Calculated properties

compound; symmetry; theory; result
C10H10F2O6; No. 2; r2SCAN+rVV10; theoretical band gap Eg 4.88 eV
CaMg6Zn2; P4/mmm; r²SCAN; "color coordinate L* 93; CIE a* -1; CIELAB b* -1; CIE 1976 a,b chroma 2"
Ti5Nb2 intermetallic; No. 15; r²SCAN; "Bader volume averaged over Ti sites 15.0 Å3; Bader volume averaged over Nb sites 23.9 Å3"
YMg5Ni2 intermetallic; No. 71; r²SCAN; bulk modulus B0 60 GPa
DyIrSi; Pnma; r²SCAN; mean ε2 over 800–2500 nm (interband only, no Drude term) 23
Pt4Ca2Ge3Sb; No. 115; r²SCAN; "Pt–Ge nearest-neighbor distance 2.44 Å; Pt–Sb nearest-neighbor distance 2.63 Å; Ca–Pt nearest-neighbor distance 3.30 Å"
Rb4AcNp3O12; Im-3m; r²SCAN; conduction-band effective mass 6.40 m0
cesium thallium yttrium iodide CsTl2YI6; No. 146; r2SCAN+rVV10; "principal EFG component Vzz at the Cs site 3.54 ×10²¹ V/m²; (Vxx − Vyy)/Vzz at the Cs site 0.00; absolute value of eQV_zz/h at the cesium nucleus 0.293 MHz; highest-frequency Cs NQR line 0.063 MHz; principal EFG component Vzz at the Y site -0.83 ×10²¹ V/m²; (Vxx − Vyy)/Vzz at the Y site 0.00"
ordered Sr0.75Ca0.25F2; No. 139; r²SCAN; energy separation ΔE to the next valence band 0.00 eV
gadolinium lutetium oxide Gd5Lu3O12; No. 24; r2SCAN shifted to the HSE06 gap; "refractive index for 589 nm light polarised parallel to the a-axis 1.98; n (E ∥ b, λ = 589 nm) 1.99; refractive index for 589 nm light polarised parallel to the c-axis 1.98"
strontium yttrium palladium antimonide Sr2YPd4Sb3; No. 115; r²SCAN; bulk modulus B0 78 GPa
yttrium titanium gallium nitride Y2TiGaN; No. 123; r²SCAN; "Ti–N nearest-neighbor distance 2.04 Å; Y–N nearest-neighbor distance 2.41 Å; Y–Ga nearest-neighbor distance 3.16 Å"